Compound & Space group & System & observed & Method & Remark & Result \\
\hline
Ca4BiSe2I & I4/mmm & - & - & PET-OMat-S (machine-learned potential) & - & Voigt–Reuss–Hill shear modulus 23.08 GPa; polycrystalline Young's modulus (Hill) 57.12 GPa; second-order elastic constant C$_{11}$ 84.67 GPa; second-order elastic constant C$_{12}$ 15.42 GPa; second-order elastic constant C$_{13}$ 14.01 GPa; second-order elastic constant C$_{33}$ 71.10 GPa \\
CoMnZrGe & No. 216 & +3% biaxial strain parallel to (001) & - & HSE06 hybrid DFT & - & calculated direct band gap 1.345 eV; total energy per atom referenced to zero strain 28.60 meV/atom; average in-plane stress (σ$_{xx}$ + σ$_{yy}$)/2 (tensile > 0) 10.89 GPa \\
SrBaAsI & No. 160 & +0.8% biaxial strain parallel to (11$\bar{2}$0) & - & vdW-DF2 & - & total energy per atom referenced to zero strain 0.743 meV/atom; average in-plane stress (σ$_{xx}$ + σ$_{yy}$)/2 (tensile > 0) 0.381 GPa \\
ordered Cd$_{0.25}$Mg$_{0.75}$S$_{0.5}$Te$_{0.5}$ & No. 6 & +1.5% biaxial strain parallel to (001) & - & DFT (PBEsol) & - & total energy per atom referenced to zero strain 2.953 meV/atom; average in-plane stress (σ$_{xx}$ + σ$_{yy}$)/2 (tensile > 0) 1.111 GPa \\
ordered BaAgBiSe$_{2.5}$S$_{0.5}$ & No. 6 & - & - & MS2 & doubtful: it includes the strain energy of another functional's geometry & formation energy from the elements -0.93 eV atom⁻¹ \\
wurtzite AlN & P63mc & - & a = 3.112, c = 4.98 Å, density = 3.26 g/cm³ (2H) & r2SCAN meta-GGA & - & unit-cell parameter a 3.107 angstrom; cell parameter along the c axis 4.979 angstrom; ρ 3.271 g/cm³; mean nearest-neighbour distance 1.888 angstrom; shortest bond length from Al to its first coordination sphere 1.888 angstrom; distance from Al to its farthest first-shell neighbor 1.900 angstrom \\
rhodium(III) bromide (RhBr$_3$) & No. 12 & - & - & vdW-DF2 & - & lowest Γ-point phonon frequency excluding acoustic modes (imaginary reported as negative) 69.14 cm⁻¹ \\
WNi3Mg2 & P4/mmm & - & - & DFT (PBEsol) & - & density of states within about 0.2 eV of the Fermi energy 0.574 states/eV per atom; Voigt–Reuss–Hill shear modulus 70.65 GPa; polycrystalline Young's modulus (Hill) 180.5 GPa; second-order elastic constant C$_{11}$ 259.2 GPa; second-order elastic constant C$_{12}$ 58.15 GPa; second-order elastic constant C$_{13}$ 105.7 GPa \\
ZnAuIrZr & No. 119 & - & - & HSE12s+SOC & - & density of states within about 0.2 eV of the Fermi energy 0.117 states/eV per atom \\
Cd2HgBe2S5 & R3m & - & - & HSE06 hybrid DFT & - & unit-cell parameter a 3.839 angstrom; cell parameter along the c axis 48.90 angstrom; ρ 4.820 g/cm³; mean nearest-neighbour distance 2.276 angstrom \\
Cu3Au-type Pt$_3$Hf & - & - & - & optB88-vdW & - & calculated electronic band gap 0.00 eV \\
AlAg & No. 123 & - & - & r2SCAN meta-GGA & - & density of states within about 0.2 eV of the Fermi energy 0.332 states/eV per atom; mean magnitude of the group velocity on the Fermi surface 10.19 10⁵ m/s; directionally averaged bare plasma frequency 8.219 eV; unscreened plasma energy in the basal plane 8.188 eV; c-axis Drude plasma frequency 8.282 eV; direction-averaged resistivity scaling figure of merit (ρ$_{0λ}$) 8.685 10⁻¹⁶ Ω m² \\
Cd5Ag & P4/mmm & - & - & r2SCAN meta-GGA & - & c-axis resistivity scaling figure of merit (ρ$_{0λ}$) 8.524 10⁻¹⁶ Ω m² \\
InCu$_4$Ca & No. 216 & -0.75% [001] uniaxial strain & - & HSE03 & without LO-TO splitting & highest optical phonon frequency at Γ 234 cm⁻¹ \\
SnSiGe2 & P-4m2 & -1.5% biaxial strain in the (001) plane & - & r2SCAN meta-GGA & - & V/N 24.3 Å3/atom \\
InYBr$_6$ & No. 5 & - & - & DFT-LDA & - & formation energy from the elements -1.68 eV atom⁻¹ \\
CdSrOTe & No. 186 & - & - & DFT (PBEsol) & doubtful & average high-frequency dielectric constant 6.330; zero-frequency electronic refractive index (directional average) 2.516 \\
MnCaSi$_2$O$_6$ & No. 148 & -3% [11$\bar{2}$0] uniaxial strain, lateral dimensions fixed & - & DFT (PBEsol) & - & highest spin magnetic moment among all atomic sites 4.272 Bohr magnetons; longitudinal stress in uniaxial tension (+) or compression (−) -5.700 GPa \\
1T-nickel ditelluride & - & - & - & DFT-LDA & - & density of states within about 0.2 eV of the Fermi energy 0.508 states/eV per atom; mean magnitude of the group velocity on the Fermi surface 6.316 10⁵ m/s \\
HgNaSbS$_4$ & No. 82 & - & - & HSE06 hybrid DFT & - & calculated electronic band gap 2.71 eV \\
Ag2CdGeSe2Te2 & C2 & +0.5% uniaxial strain along [010] & - & M06-SX & - & calculated electronic band gap 0.86 eV \\
ZnCuMg$_4$ & No. 97 & - & - & DFT-LDA & - & density of states within about 0.4 eV of the Fermi energy 0.329 states/eV per atom \\
TaYN$_2$O & No. 46 & - & - & DFT (PBEsol) & - & harmonic average of the effective mass of holes over crystal directions 1.593 m₀; Voigt–Reuss–Hill shear modulus 106.7 GPa; polycrystalline Young's modulus (Hill) 276.2 GPa; VRH Poisson's ratio 0.295; longitudinal wave speed c$_L$ in a polycrystal 6.555 km s⁻¹ \\
MgZn6Se7 & R3m & - & - & r2SCAN meta-GGA & - & electron effective mass 0.13 m₀ \\